We ran r2SCAN on CaIn2TiO6 (R3) and found that its ΔE_f is -2.6 eV atom⁻¹. We ran r2SCAN on Zn2Ga2O5 (C2/m) and found that its crystal density is 6.35 g/cc, its E_compound − E_competing phases is 68 meV per atom and its cohesive energy (E_coh) is 4.40 eV atom⁻¹. We ran r²SCAN+DMFT at 600 K with a fixed double counting on Ca2NiCoN2 (P42/mcm) (double counting: fixed, bands: r2scan, kelvin: 600) and found that its magnetic-ion character at the poorer band edge in DMFT, set to 0 if gapless or if a wide band determines the gap is 0.00 %. We ran r2SCAN on LaCo3Ga2 (P6/mmm) and found that its crystal density is 7.97 g/cc, its E_compound − E_competing phases is 176 meV per atom, its cohesive energy (E_coh) is 4.20 eV atom⁻¹ and its density of states at the Fermi level is 0.52 per eV per atom. When the (110) face of CdHf2O5 (Cmcm) is calculated with r2SCAN, the ionisation energy is 6.4 eV. When BiBO3 (P6322) is calculated with r²SCAN+rVV10, the magnetization M is 0.0 μB per atom. When the (10-14) face of SrCdInBi2 (R-3m) is calculated with r2SCAN, the surface energy is 0.4 J/m2. When PrCuO3 (Pnma) (no spin) is calculated with r²SCAN+U, the crystal density is 6.69 g/cc. We ran r²SCAN+rVV10 on CsCuTe4 (P213) and found that its crystal density is 4.70 g/cc, its E_compound − E_competing phases is 102 meV per atom and its cohesive energy (E_coh) is 2.81 eV atom⁻¹. When ScB3Se6 (P321) is calculated with the learned potential PET-MAD, at its own relaxed structure and not DFT's, the equilibrium volume predicted by a machine-learned interatomic potential is 20.12 Å³ per atom, the MLFF-predicted E_form after MLFF relaxation is -0.483 eV atom⁻¹ and the machine-learned force field energy above the hull of competing phases at MLFF-optimised geometries is 173 meV per atom. When the (110) face of ThMn4C4 (I4/m) is calculated with r2SCAN, the electron work function is 3.4 eV. When the (001) face of KMo3O8 (C2/c) is calculated with r²SCAN+U (remark: may be polar), the surface energy is 0.6 J/m2. When BaFe3AsO7 (R-3m) is calculated with r²SCAN+U, the V/N is 17 Å³ per atom. We ran HSE06 on PF3 (P63) and found that its calculated direct gap E_g^dir is 7.20 eV. We ran r2SCAN on Co3NiSn2 (P4/mmm) and found that its V/N is 14 Å³ per atom. When the (10-11) face of CuZr2N3 (P63/mmc) is calculated with r2SCAN, the surface energy is 1.7 J/m2. When the (11-2) face of Zr4PtSi4 (C2/m) is calculated with r2SCAN, the electron work function is 4.5 eV. When ScTa3 (P63/mmc) is calculated with r2SCAN, the magnetization M is 0.0 μB per atom. When the (221) face of K2NaScO3 (Cmme) is calculated with r2SCAN, the surface energy is 0.7 J/m2. We ran r²SCAN+rVV10 on Cu4PSe8 (P2/c) (no spin) and found that its V/N is 22 Å³ per atom. When RhO (R-3m) is calculated with r2SCAN, the V/N is 12 Å³ per atom. We ran r²SCAN+U on Fe3O4 (P2/m) and found that its shear modulus of elasticity is 61 GPa and its tensile modulus is 164 GPa. In experiments on Fe3O4 (magnetite, Fd-3m), the Young's modulus is 219 GPa (mineral average). In experiments on Fe3O4 (magnetite, inverse spinel, Fd-3m), the shear modulus is 60.3 GPa (single crystal, Voigt-Reuss-Hill average from single-crystal constants, GHz ultrasonic interferometry). When CuFe5N4 (P1) is calculated with r2SCAN, the ΔE_f is 0.1 eV atom⁻¹. When the (201) face of GaTi2SbO8 (P2/m) is calculated with r2SCAN, the surface energy is 1.1 J/m2. When Cr2CN (C2/m) is calculated with r2SCAN, the shear modulus of elasticity is 167 GPa and the tensile modulus is 415 GPa. When Sn2SiO4 (P2/c) is calculated with PET-MAD, harmonic, on a structure that the potential relaxed and DFT didn't, the minimum optical mode frequency at Γ from a machine-learning force field (MLFF, imaginary modes negative) is 80 cm⁻¹, the highest Γ-point phonon frequency without LO-TO splitting (machine-learning potential) is 1036 cm⁻¹, the lowest cell-doubling zone-boundary phonon frequency (MLIP, imaginary modes shown as negative) is 45 cm⁻¹, the most negative phonon frequency (MLIP, 0 if no imaginary modes) is 0 cm⁻¹, the highest phonon wavenumber calculated with a machine-learning force field is 1061 cm⁻¹ and the average phonon frequency from a machine-learning interatomic potential is 367 cm⁻¹. We ran r2SCAN on PdHf2O5 (P4/mbm) and found that its V/N is 13 Å³ per atom. When Cu2Ga2O5 (P4/mmm) is calculated with r2SCAN, the site magnetic moment (max.) is 0.53 μ_B, the μ_0M_s is 0.00 T and the energy advantage of parallel spin alignment over the best alternative arrangement is -83 meV per magnetic atom. When FeV2O5 (P-1) is calculated with r²SCAN+U, the degree of spin polarisation of a current flowing in the best direction is 0.00 %, the maximum altermagnetic splitting ΔE_max is 0.00 eV, the average altermagnetic spin splitting is 0.000 eV and the stabilization energy of the best altermagnetic state over the best non-altermagnetic state is -9.8 meV per magnetic atom. When La2NiO5 (P21/c) is calculated with r²SCAN+U, the ΔE_f is -2.7 eV atom⁻¹. When SiN2O7 (P1) is calculated with r²SCAN+rVV10, the V/N is 13 Å³ per atom. When V3GeH (P42/mmc) is calculated with r2SCAN, the ΔE_f is -0.4 eV atom⁻¹.